InGaZnO4 (space group R3m) doped with 1.4×10²¹ cm⁻³ Al on 11.1% of the Zn sites (crystal with Ga and Zn in separate layers, periodic array of neutral dopants, at the undoped r2SCAN lattice, site symmetry m) was studied in r2SCAN (remark: not checked against measurements; the cell's shape limits the site symmetry), where its mean nearest-neighbor distance of Al equals 1.810 Å, its shortest nearest-neighbor distance of Al equals 1.807 Å, its longest nearest-neighbor distance of Al equals 1.816 Å, its displacement of Al from the lattice site equals 0.01 Å and its mean nearest-neighbor distance of the replaced atom in the undoped host equals 1.987 Å.

Within r2SCAN on HSE06 geometries, interstitial Ta in beta-Si3N4 (P63/m) (charge +3, spin 1, about S6 symmetry) is found to have a net spin on all the N atoms of 0.31 electrons, a net spin on all the Si atoms of 0.15 electrons and a net spin on all the Ta atoms of 1.54 electrons.

initially clean bixbyite In2O3(111) with 3.4 O atoms per nm² each replaced by 2 Br (periodic surface cell, 1.78 nm² in area) was studied in r2SCAN+rVV10 (remark: a rebuilt layer, which a real surface needn't reach), where its mean Bader charge before the modification (lifted surface In bonded to 3 Br of the added atoms) equals 1.91 e and its mean Bader charge after the modification (lifted surface In bonded to 3 Br of the added atoms) equals 1.55 e.

The etch step (*Ge)(*Si)SiF2 + HF(g) → (*Ge)SiF3 + *SiH (HF breaking the Si-Si back bond; once the site has reacted with 1 HF) on (100)-oriented Si0.5Ge0.5 with a 2×1 surface whose dimer atoms each carry one H (at the Si that starts bonded to F at 1.60, F at 1.61, Si at 2.35 and Ge at 2.39 Å, whose 2.35 Å bond breaks, 1.22 nm² cell) was studied in HSE06-D3(BJ)//r2SCAN+rVV10 (remark: r2SCAN+rVV10 missed its lab check on barriers; one random arrangement of the alloy), where its activation barrier (from the adsorbed state) equals 1.68 eV, its transition-state energy (relative to the separated reactants) equals 1.42 eV and its reverse barrier equals 2.52 eV.

Within ωB97X-D3(BJ), gaseous AsCl2(NHMe)⁻ (doublet, anion of: dichloro(methylamino)arsine) is found to have a highest Hirshfeld spin population on one Cl atom of 0.05 and a Hirshfeld spin population on the methylamido ligand of 0.16.

Within rev-vdW-DF2 on r2SCAN+rVV10 geometries, single Pt atom on freestanding 1H-MoTe2 monolayer with one Te vacancy in the top Te layer (remark: not checked against measurements; from below, a trap on the path costs more to leave) is found to have a barrier to pass through the sheet from where it lands (from above) of 3.30 eV and a barrier to pass through the sheet from where it lands (from below) of 0.52 eV.

A Zn atom (neighbours O at 1.84, 1.90 and 1.92 Å; nearest metal Zn at 2.97 Å) in amorphous gallium zinc oxide with an atomic Ga:Zn ratio of 1:5 (melt-quench model no. 2, without defects) was studied in r2SCAN (remark: not checked against measurements; a learned potential made the glass), where its initial-state Zn 1s binding-energy shift (relative to its element's mean in the defect-free film) equals 0.55 eV.

An F atom (in C4F4; bonded to C; one of 2 alike) of reacted hexafluorobutadiene (split into C4F4 (on Mo) and 2 × F (on Mo)) on bare Mo(110) (coverage 0.89 per nm²) was studied in RPBE ΔSCF on r2SCAN+rVV10 geometries (remark: not checked against measurements; other products may be lower), where its core-level F 1s binding-energy shift (relative to F bonded to C in gaseous C4F6, 1.31 Å from its heavy neighbour, after adding the adsorbate-free surface's work function) equals -4.08 eV.

Within r2SCAN+rVV10, wurtzite AlN doped with 16.7% La on the cation sites (film orientation (0001), +3% biaxial strain, Al40La8N48 simulation cell, one quasi-random structure) is found to have a mean Born effective charge of Al (perpendicular to c) of 2.61 e, a mean Born effective charge of Al (along c) of 2.73 e, a mean Born effective charge of La (perpendicular to c) of 3.75 e, a mean Born effective charge of La (along c) of 4.00 e, a mean Born effective charge of N (perpendicular to c) of -2.80 e and a mean Born effective charge of N (along c) of -2.95 e.

Within r2SCAN, Cu4Sc3Si4 (Immm) (r2SCAN-optimized geometry with lattice parameters a < b < c) is found to have a ballistic conductance per area (across the (111) plane) of 0.307 ×10¹⁵ S/m².

Within r2SCAN with HSE06 band edges, a substitutional In impurity at the Ga site (InGa) in β-gallium(III) oxide (C2/m) (at the 4i position with 6 O nearest neighbours, average bond length 2.00 Å, under the growth conditions giving the lowest formation energy, Δμ(In) = -2.99 eV, Δμ(Ga) = -3.57 eV vs. the elemental references) (remark: not checked against measurements) is found to have a formation energy with Fermi level at valence band top (charge 0) of 0.33 eV and a formation energy with Fermi level in mid gap of 0.33 eV.

an O2_i molecule in a-In-Ga-Zn-O at an In:Ga:Zn atomic ratio of 2:3:1 (charge state 0, triplet O2, neither O atom bonded to a metal) was studied in r2SCAN (remark: a learned potential made the glass), where its O-O bond length equals 1.205 Å, its highest harmonic wavenumber of the defect's atoms, with the host held equals 1614 cm-1 and its mean Bader charge of that O equals -0.02 e.